crystal, symmetry, case, theory, density of states N(E) averaged over approximately EF ± 0.4 eV [states/eV per atom], electron spin polarization in an energy window around EF [%], total spin moment per cell [Bohr magnetons], largest on-site spin moment [Bohr magnetons]
EuNbO4, C2/c, "Ti substituting for Eu, 1 in 4", HSE06, 0.184, 86.63, 19, 6.396